Computed values

According to harmonic transition-state theory on RPBE//rev-vdW-DF2, SiCl4* → SiCl3* + Cl* over Si-terminated NiSi2(111) in the presence of 1.7 PF3 per nm² (1.15 nm² surface supercell) (remark: any barrier to entering the layer is left out; only an estimate, as no saddle converged; may be too fast, as any rise to the separated fragments isn't counted) has a log10 of the unblocked reaction probability per gas-surface encounter at 300 °C (no blocking by the layer) of -13.5. At the r²SCAN+rVV10 level, ZrO2 in the tetragonal P42/nmc structure with Ca replacing 6.25% of the cations, charge-balanced by vacancies on 3.12% of the O sites (film constrained in plane to the (111) net of the polar phase, biaxially strained by 0%, own lowest-energy orientation, alloy modeled by one Zr30Ca2O62 SQS) shows a crystal volume per cation-sublattice site of 33.81 Å³ and a mean in-plane stress (tensile positive) of 0.8 GPa. According to PBEsol, BaTiO3 (space group P4mm, #99) (tetragonal perovskite cell, (011) plane sheared in [100], only that shear stress nonzero) (remark: in r2SCAN the structure is unstable, or nearly so, even before it's strained) has a shear component of the Cauchy stress at an imposed shear strain of 1.4% of 1.26 GPa. At the r²SCAN+rVV10 level, the reaction N-H* + N-Mg(C5H5)* → (N)2Mg* + CpH (later ligand exchange; following N-H* + MgCp2 → N-Mg(C5H5)* + CpH; the grafted Mg is bonded to one N and two NH2 of the surface) on β-Si3N4(0001) with respective NH2 and NH surface densities of 6.0 and 6.0 nm⁻² (1.50 nm² surface cell) (remark: this method missed its lab check on barriers) shows an activation energy of 1.52 eV, a back-reaction barrier from the surface-bound products of 0.26 eV and an overall activation energy (maximum energy increase from any state to any later state, including desorption) of 1.90 eV. At the LAK ΔSCF on r²SCAN geometries level, an N atom (bonded to 1 Al at 1.93 Å and 4 Ta at 2.16 to 2.37 Å; bonded to the added Al; 0.3 Å into the electrode from the electrode's outer plane) at Al on Ta's site (in the electrode's outer plane) in a stack of amorphous HfO2 sandwiched between TaN(001) electrodes with 4.8 additional O atoms/nm² (remark: atoms' shifts narrowly missed their lab check; one small model of the interface; the stack has a lower, rebuilt form) shows a Fermi-level-referenced N 1s binding energy (calibrated with one measured line) of 397.02 eV and a N 1s XPS chemical shift from the mean line of the electrode interior in the defect-free stack of -0.95 eV. According to RPBE//rev-vdW-DF2, the reaction Rh(hfac)(CO)2* → Rh(hfac)(CO)* + CO* on Rh(211) precovered with 10.1 H per nm² (1.78 nm² cell, hfac: hexafluoroacetylacetonate) has a transition-state energy relative to the gas-phase reactant of 0.26 eV. According to PBEsol on HSE06 geometries, Si on C's site (charge +4; 2.4 Å into the 4H-SiC from the interface; nearest its centre are Si at 0.0 Å, C at 1.9 Å and C at 1.9 Å) in a stack of SiO2-covered 4H-SiC(11-20) (remark: atoms' shifts narrowly missed their lab check; one small model of the interface; includes a wider rearrangement of the stack; atoms move off their sites) has a defect-induced C 1s BE shift without final-state effects (one atom 1.9 Å from the defect center, 3rd highest signed value of the 3 site types there) of 0.54 eV, a defect-induced initial-state C 1s binding-energy shift for one atom 1.9 Å from the defect center (2nd highest value among 3 site types at that distance) of 1.64 eV, a defect-induced C 1s XPS binding energy shift in the initial-state approximation for the one atom of the highest-valued of 3 types located 1.9 Å from the center of the defect of 1.87 eV, an initial-state shift in the 2p binding energy of one silicon atom caused by the defect centered 2.9 Å away of 3.42 eV, an initial-state shift in the 2p binding energy of one silicon atom caused by the defect centered 3.0 Å away of 1.52 eV and an initial-state Si 2p binding-energy shift caused by the defect (one atom 3.1 Å from the defect's centre, the 7th highest in value of 7 sorts there) of 1.17 eV. At the HSE06 on r²SCAN geometries level, an O vacancy with one H 2.3 Å away (charge 0; as H on metal; the missing O was bonded to 3 Ga; the metals nearest to the vacant site are Ga at 1.8 Å, Ga at 2.0 Å, Ga at 2.2 Å, Ga at 3.1 Å and Zn at 3.4 Å) in Ga-Zn-O in the amorphous phase (Ga:Zn at. ratio 5:1) (remark: not checked against measurements; a learned potential made the glass; this form is never the stable one in HSE06) shows a square root of the second central moment of the full EPR spectrum due to In, Ga and H hyperfine interactions of 79.2 mT, a root-mean-square width of the entire electron spin resonance spectrum arising from indium, gallium and hydrogen hyperfine interactions (neglecting the nucleus that broadens it most) of 3.8 mT and a spin participation ratio (as a fraction of a cell of about 170 atoms) of 0.027.